According to r²SCAN+rVV10, the band of the bend of OH bonded to two Hf (the highest in wavenumber of 5 such; one mode per cell) at the reacting site after the step O-H* + HfCl4 → O-HfCl3* + HCl on hydroxylated m-HfO2(-111) with 2.3 terminal and 2.3 bridging OH groups per nm² (lateral cell size 1.3 nm²) (remark: such values missed their lab check in r2SCAN+rVV10; the product may have lower forms) has a harmonic wavenumber of 1093 cm-1 and a harmonic wavenumber with D in place of H of 792 cm-1.
At the DFT (r2SCAN) level, a B–F defect pair (B_Si–F_i) in 4H-carborundum in P63mc, no. 186 (4H polytype, charge 0, Cs symmetry, local vibrational mode: the 2nd highest of 4, mostly of atoms other than the defect's F and B, in a phonon gap) (remark: its lab check passed, but had no case like this; the structure may be metastable in r2SCAN) shows a harmonic wavenumber of 720 cm-1.
At the rev-vdW-DF2 level, the band of the symmetric Si-Cl stretch of Cl bonded to Si (mixed with the Si-Si stretch of SiH bonded to two Cl and Si; one mode per cell) at the reacting site after the step SiH2Cl2(g) → SiHCl2* + H* (at the two atoms of one dimer (bare Si and bare Si)) on (2×1) reconstruction of clean Si(001) (lateral cell size 2.4 nm²) (remark: the product may have lower forms) shows a harmonic wavenumber of 515 cm-1.
According to rev-vdW-DF2, the band of the torsion of OH bonded to Si (one mode per cell) at the reacting site after the step O-H* + SiH3(NiPr2) → O-SiH3* + HNiPr2 on a-SiO2 (4.1 OH/nm²) (lateral cell size 1.5 nm²) (remark: such values missed their lab check in r2SCAN+rVV10; one small patch, and a learned potential made the glass; the product may have lower forms; less sure, as it couples to atoms that were held) has a harmonic wavenumber of 520 cm-1.
According to RPBE at r²SCAN's lattice, Mg on Al's site next to interstitial H in alpha-Al2O3 in R-3c (charge +2, C1 symmetry, local vibrational mode: the highest of 3, mainly a stretch of O-H) (remark: rough, as the stretch pulls hard on its neighbours) has a harmonic wavenumber of 3006 cm-1.
According to DFT (PBEsol), the band of the bend of NH bonded to two Si (mixed with the antisymmetric Si-N stretch of NH bonded to two Si; the higher in wavenumber of 2 such; one mode per cell) at the reacting site after the step N-H* + MoF6 → N-MoF5* + HF on β-Si3N4(0001) covered with NH2 (6.0 nm⁻²) and NH (6.0 nm⁻²) (lateral cell size 1.5 nm²) (remark: such values missed their lab check in r2SCAN+rVV10; the product may have lower forms) has a harmonic wavenumber of 1141 cm-1.